Calculated properties

KPdF3 (#221) was studied in r2SCAN meta-GGA (remark: has imaginary modes), where its most imaginary phonon frequency equals -73 cm-1, its highest phonon frequency equals 518 cm-1 and its highest longitudinal phonon frequency at gamma equals 518 cm-1.

Within r2SCAN+rVV10, CsCu2I3 (#63) (remark: has imaginary modes) is found to have a most imaginary phonon frequency of -40 cm-1, a highest phonon frequency of 158 cm-1 and a highest longitudinal phonon frequency at gamma of 158 cm-1.

SnPO4 (C2/m) was studied in r2SCAN meta-GGA (remark: has imaginary modes), where its most imaginary phonon frequency equals -78 cm-1 and its highest phonon frequency equals 1196 cm-1.

Within r2SCAN+U, AgV(SO4)2 (R-3) (remark: has imaginary modes) is found to have a most imaginary phonon frequency of -21 cm-1 and a highest phonon frequency of 1259 cm-1.

Within r2SCAN+U, cubic perovskite PbMnO3 (remark: has imaginary modes) is found to have a most imaginary phonon frequency of -165 cm-1.

AuInSnS3 (#63) was studied in r2SCAN meta-GGA (remark: has imaginary modes), where its most imaginary phonon frequency equals -8 cm-1, its highest phonon frequency equals 350 cm-1 and its highest longitudinal phonon frequency at gamma equals 350 cm-1.

Within r2SCAN+U, TiF3 (C2/c) (remark: has imaginary modes) is found to have a most imaginary phonon frequency of -86 cm-1, a highest phonon frequency of 696 cm-1 and a highest longitudinal phonon frequency at gamma of 696 cm-1.

Within r2SCAN+rVV10, NH4Sn(HPO4)F (#62) (remark: has imaginary modes) is found to have a most imaginary phonon frequency of -121 cm-1, a highest phonon frequency of 3438 cm-1 and a highest longitudinal phonon frequency at gamma of 3438 cm-1.

Ba4Nb2O9 (#164) was studied in r2SCAN meta-GGA (remark: has imaginary modes), where its most imaginary phonon frequency equals -96 cm-1 and its highest phonon frequency equals 822 cm-1.

Within r2SCAN+U, Pb3Mn3(TeO6)(PO4)2 (P321) (remark: has imaginary modes) is found to have a most imaginary phonon frequency of -14 cm-1, a highest phonon frequency of 1105 cm-1 and a highest longitudinal phonon frequency at gamma of 1095 cm-1.

SrIn2F6 (#15) was studied in r2SCAN meta-GGA (remark: has imaginary modes), where its most imaginary phonon frequency equals -17 cm-1, its highest phonon frequency equals 502 cm-1 and its highest longitudinal phonon frequency at gamma equals 502 cm-1.

Within r2SCAN meta-GGA, Y5As2O10Br (#12) (remark: has imaginary modes) is found to have a most imaginary phonon frequency of -21 cm-1, a highest phonon frequency of 792 cm-1 and a highest longitudinal phonon frequency at gamma of 792 cm-1.

Within r2SCAN+U, Ca2FeAsO6 (P4mm) (remark: has imaginary modes) is found to have a most imaginary phonon frequency of -19 cm-1, a highest phonon frequency of 829 cm-1 and a highest longitudinal phonon frequency at gamma of 823 cm-1.

Within r2SCAN+rVV10, cubic CsSnBr3 (Pm-3m) (remark: has imaginary modes) is found to have a most imaginary phonon frequency of -23 cm-1, a highest phonon frequency of 175 cm-1 and a highest longitudinal phonon frequency at gamma of 162 cm-1.

SrTiO3 (#148) was studied in r2SCAN meta-GGA (remark: has imaginary modes), where its most imaginary phonon frequency equals -48 cm-1, its highest phonon frequency equals 753 cm-1 and its highest longitudinal phonon frequency at gamma equals 753 cm-1.

Within r2SCAN meta-GGA, AgFeOSe (#129) (remark: has imaginary modes) is found to have a most imaginary phonon frequency of -9 cm-1.